DFT results

We ran DFT (LDA) on Sc<sub>4</sub>As<sub>3</sub>Se (space group Cmmm) and found that its N(E) within ~0.2 eV of E<sub>F</sub> is 0.261 states/eV per atom.
When BAl<sub>3</sub>P<sub>2</sub>Sb<sub>2</sub> (space group Cm) is calculated with DFT (LDA), the N(E) within ~0.2 eV of E<sub>F</sub> is 0.067 states/eV per atom.
We ran optB88-vdW on CoAsS (space group Pmn21) (+2.4% shear strain between [010] and [001]) and found that its N(E) within ~0.2 eV of E<sub>F</sub> is 0.101 states/eV per atom, its strain energy is 3.164 meV/atom and its σ<sub>shear</sub> is 2.797 GPa.
When ScCd<sub>2</sub> (space group P6/mmm) is calculated with LDA+SOC, the N(E) within ~0.2 eV of E<sub>F</sub> is 0.782 states/eV per atom and the mean Fermi speed is 4.658 10⁵ m/s.